{"compound": "Sb2STe2", "space_group": "R3m, No. 160", "system": "2D form, 2 monolayers", "method": "HSE06@PBE", "computed minimum direct band gap [eV]": 0.656}